Computed values

hybrid DFT (HSE06) run on O vacancy with one extra N atom near the interface between (001)-oriented bixbyite In2O3 and an amorphous Al2O3 overlayer, 4.7 Å into the bixbyite In2O3 from interface 1 (remark: one site in one model; the defect moves or rebonds away from this site; includes a wider rearrangement of the stack; this method missed its lab check) finished: ε(+4/+2) above EV of bixbyite In2O3 = 1.51 eV